1. ordered Hg₀.₂Cd₀.₈S₀.₂Te₀.₈ [R3m, No. 160]: HSEsol calculated lowest direct band-gap energy E_dir 0.674 eV, directional harmonic mean hole mass ⟨1/m_h*⟩⁻¹ 0.172 m0